Simulation summary

[r2SCAN ΔSCF] amorphous InGaZnO4 of low density (5.24 g/cm³), nearest metal to an H on metal at an O vacancy holding two H (charge 0) (remark: not checked against measurements; a learned potential made the glass; some sites include a lasting rearrangement of the glass): Ga 2p core-level shift (CLS) averaged over 8 Ga sites and referenced to the mean Ga binding energy in the defect-free film = 0.12 eV, Ga 2p BE shift vs. the defect-free film's Ga mean (lowest of 8 Ga sites) = -0.09 eV, Ga 2p core-level binding energy shift relative to the Ga average in the defect-free film (maximum over 8 sites where the atom is Ga) = 0.28 eV, 1σ spread of the Ga 2p core-level binding-energy shift over 8 sites where that atom is Ga = 0.15 eV
[r2SCAN ΔSCF] a-InGaO (In:Ga = 1:1), Ga atom (neighbours O at 1.83, 1.86 and 1.89 Å; H at 1.58 Å; nearest metal Ga at 2.90 Å; 1.58 Å from the defect) at an O vacancy holding two H (charge +2; as one H on metal and a hydroxyl; the missing O was bonded to 1 In and 2 Ga; nearest metals Ga at 1.6 Å, In at 2.1 Å, Ga at 2.7 Å, Ga at 3.0 Å and In at 3.2 Å) (remark: not checked against measurements; a learned potential made the glass; without the cell's charged background, about 0.2 eV higher per unit of positive charge): Ga 2p core-level binding energy shift relative to the Ga average in the defect-free film = 0.17 eV
[PBEsol ΔSCF on HSE06 geometries] a-HfO2/a-InGa3Zn2O8 stack, Ga atom (bonded to 3 O at 1.82 to 1.87 Å and 1 N at 1.97 Å; bonded to the added N; 6.7 Å into the amorphous InGa3Zn2O8 from the interface) at an O vacancy with added N (charge +1; 6.7 Å into the amorphous InGa3Zn2O8 from the interface) in a stack (remark: atoms' shifts narrowly missed their lab check; one small model of the interface; includes a wider rearrangement of the stack): Ga 2p CLS vs. the same atom with the defect absent = 0.10 eV, Ga 2p binding-energy shift excluding final-state screening, vs. the same atom with no defect = 0.31 eV, final-state relaxation contribution to the Ga 2p BE shift vs. the same atom with no defect = -0.21 eV
[r2SCAN ΔSCF] a-Ga2O3, Ga atom (neighbours O at 1.93, 1.94, 2.00 and 2.05 Å; H at 1.65 Å; nearest metal Ga at 2.96 Å; 1.65 Å from the defect) at an O vacancy holding one H (charge +1; as H on metal; the missing O was bonded to 3 Ga; nearest metals Ga at 1.7 Å, Ga at 1.8 Å, Ga at 2.4 Å, Ga at 3.0 Å and Ga at 3.1 Å) (remark: not checked against measurements; a learned potential made the glass; includes a lasting rearrangement of the glass; without the cell's charged background, about 0.2 eV higher per unit of positive charge): Ga 2p core-level binding energy shift relative to the Ga average in the defect-free film = 0.23 eV
[r2SCAN ΔSCF] a-In–Ga–Zn–O with cation ratio In:Ga:Zn = 1:2:1, Ga atom (with a share of the trapped electrons; neighbours O at 1.84, 1.86 and 1.91 Å; nearest metal Zn at 2.57 Å; 1.65 Å from the defect) at an O vacancy (charge 0; the missing O was bonded to 2 Ga and 1 Zn; nearest metals Zn at 1.6 Å, Ga at 1.6 Å, Ga at 1.6 Å, Ga at 3.1 Å and Ga at 3.3 Å) (remark: not checked against measurements; a learned potential made the glass): Ga 2p core-level binding energy shift relative to the Ga average in the defect-free film = -0.07 eV
[HSE06 ΔSCF on r2SCAN geometries] a-In–Ga–Zn–O with cation ratio In:Ga:Zn = 1:1:2, Ga atom (neighbours O at 1.83, 1.88 and 1.89 Å; H at 1.55 Å; nearest metal In at 2.89 Å; 1.55 Å from the defect) at an O vacancy holding one H (charge -1; as H on metal; the missing O was bonded to 2 Ga and 1 Zn; nearest metals Ga at 1.6 Å, Zn at 2.0 Å, In at 3.0 Å, Zn at 3.2 Å and Zn at 3.4 Å) (remark: not checked against measurements; a learned potential made the glass; it may ionize in a larger cell; metals trap two of the electrons, and in HSE06 such forms are almost never as stable as charge +1; includes a lasting rearrangement of the glass; without the cell's charged background, about 0.2 eV higher per unit of positive charge): Ga 2p core-level binding energy shift relative to the Ga average in the defect-free film = -0.34 eV
[LAK ΔSCF on r2SCAN geometries] a-GaZnO (Ga:Zn = 5:1), Ga atom (with a share of the trapped electrons; neighbours O at 1.90, 1.95 and 2.02 Å; nearest metal Ga at 2.48 Å; 2.84 Å from the defect) at interstitial H (charge -1; as a hydroxyl; nearest metals Ga at 2.5 Å, Ga at 2.6 Å, Ga at 2.6 Å, Ga at 2.7 Å and Ga at 2.8 Å) (remark: not checked against measurements; a learned potential made the glass; metals trap two of the electrons, and in HSE06 such forms are almost never as stable as charge +1; without the cell's charged background, about 0.2 eV higher per unit of positive charge): Ga 2p core-level binding energy shift relative to the Ga average in the defect-free film = -0.59 eV
[r2SCAN ΔSCF] amorphous In-Ga oxide (In:Ga = 1:2), Ga atom (neighbours O at 1.89, 1.93, 1.94, 1.97 and 2.22 Å; nearest metal In at 2.99 Å; 2.28 Å from the defect) at interstitial H (charge +1; as a hydroxyl; nearest metals Ga at 2.3 Å, In at 2.5 Å, In at 2.5 Å, Ga at 2.7 Å and Ga at 2.9 Å) (remark: not checked against measurements; a learned potential made the glass; without the cell's charged background, about 0.2 eV higher per unit of positive charge): Ga 2p core-level binding energy shift relative to the Ga average in the defect-free film = 0.36 eV
[r2SCAN ΔSCF] a-In–Ga–Zn–O with cation ratio In:Ga:Zn = 1:3:6, Ga atom (neighbours O at 1.82, 1.83, 1.89 and 1.89 Å; nearest metal Zn at 2.89 Å), defect-free, quenched sample 1 (remark: not checked against measurements; a learned potential made the glass): Ga 2p core-level binding energy shift relative to the Ga average in the defect-free film = -0.02 eV
[r2SCAN ΔSCF] a-In–Ga–Zn–O with cation ratio In:Ga:Zn = 2:2:1, Ga atom (neighbours O at 1.82, 1.82, 1.85 and 1.96 Å; nearest metal Ga at 3.17 Å), defect-free, quenched sample 5 (remark: not checked against measurements; a learned potential made the glass): Ga 2p core-level binding energy shift relative to the Ga average in the defect-free film = -0.14 eV
[HSE06 ΔSCF on r2SCAN geometries] a-In–Ga–Zn–O with cation ratio In:Ga:Zn = 1:3:2, Ga atom (with a share of the trapped electrons; neighbours O at 1.98, 1.99 and 2.02 Å; nearest metal Zn at 2.50 Å; 1.62 Å from the defect) at an O vacancy holding one H (charge -1; as H on metal; the missing O was bonded to 1 In, 1 Ga and 2 Zn; nearest metals Zn at 1.4 Å, Ga at 1.6 Å, Zn at 2.3 Å, In at 2.4 Å and Ga at 3.4 Å) (remark: not checked against measurements; a learned potential made the glass; it may ionize in a larger cell; metals trap two of the electrons, and in HSE06 such forms are almost never as stable as charge +1; without the cell's charged background, about 0.2 eV higher per unit of positive charge): Ga 2p core-level binding energy shift relative to the Ga average in the defect-free film = -0.60 eV
[r2SCAN ΔSCF] amorphous In-Ga oxide (In:Ga = 1:5), Ga atom (neighbours O at 1.82, 1.87, 1.90 and 1.92 Å; nearest metal Ga at 2.80 Å; 2.12 Å from the defect) at an O vacancy (charge +2; the missing O was bonded to 3 Ga; nearest metals Ga at 1.7 Å, Ga at 2.1 Å, Ga at 2.2 Å, Ga at 2.4 Å and Ga at 3.2 Å) (remark: not checked against measurements; a learned potential made the glass; without the cell's charged background, about 0.2 eV higher per unit of positive charge): Ga 2p core-level binding energy shift relative to the Ga average in the defect-free film = 0.86 eV
[HSE06 ΔSCF on r2SCAN geometries] a-In–Ga–Zn–O with cation ratio In:Ga:Zn = 2:1:1, Ga atom (neighbours O at 1.83, 1.88 and 1.89 Å; H at 1.71 Å; nearest metal Zn at 2.63 Å; 1.71 Å from the defect) at an O vacancy holding two H (charge +2; as one H on metal and a hydroxyl; the missing O was bonded to 1 In, 1 Ga and 1 Zn; nearest metals Ga at 1.8 Å, Zn at 2.1 Å, In at 2.1 Å, Ga at 3.0 Å and Zn at 3.6 Å) (remark: not checked against measurements; a learned potential made the glass; includes a lasting rearrangement of the glass; without the cell's charged background, about 0.2 eV higher per unit of positive charge): Ga 2p core-level binding energy shift relative to the Ga average in the defect-free film = 0.44 eV
[HSE06 ΔSCF on r2SCAN geometries] a-In–Ga–Zn–O with cation ratio In:Ga:Zn = 1:1:4, Ga atom (neighbours O at 1.83, 1.85, 1.86 and 1.87 Å; nearest metal Ga at 2.99 Å), defect-free, quenched sample 3 (remark: not checked against measurements; a learned potential made the glass): Ga 2p core-level binding energy shift relative to the Ga average in the defect-free film = -0.04 eV
[LAK ΔSCF on r2SCAN geometries] amorphous In-Ga-Zn oxide (In:Ga:Zn = 2:3:1), Ga atom (with a share of the trapped electrons; neighbours O at 1.86, 1.92 and 1.94 Å; nearest metal In at 2.70 Å; 3.41 Å from the defect) at interstitial H (charge -1; as a hydroxyl; nearest metals Zn at 2.5 Å, Ga at 2.6 Å, In at 2.8 Å, In at 2.9 Å and In at 3.0 Å) (remark: not checked against measurements; a learned potential made the glass; metals trap two of the electrons, and in HSE06 such forms are almost never as stable as charge +1; includes a lasting rearrangement of the glass; without the cell's charged background, about 0.2 eV higher per unit of positive charge): Ga 2p core-level binding energy shift relative to the Ga average in the defect-free film = -0.76 eV